Computed values

crystal  space group  theory  result
ordered Mg$_{0.5}$Hg$_{0.5}$S  P$\bar{4}$m2  r²SCAN+rVV10  shear modulus G 16 GPa; elastic modulus (E) 45 GPa
OsAsP  P2/m  r²SCAN+rVV10  κ$_{L}$ along a at 300 K (BTE, r2SCAN) 29.94 W m⁻¹ K⁻¹; lattice contribution to the thermal conductivity along b at 300 K (Boltzmann transport, r2SCAN meta-GGA) 30.96 W m⁻¹ K⁻¹; c-axis phonon thermal conductivity κ$_{ph}$ at T = 300 K (Boltzmann transport equation, r²SCAN meta-GGA) 31.20 W m⁻¹ K⁻¹; phonon mean free path at 50% cumulative lattice thermal conductivity at 300 K (BTE, r2SCAN) 120.9 nm; κ$_{L}$ (avg., isotopically pure, 300 K, r2SCAN-BTE) 31.02 W m⁻¹ K⁻¹; four-phonon contribution to the total scattering rate of heat-carrying phonons at 300 K (BTE, r2SCAN) 2.0 %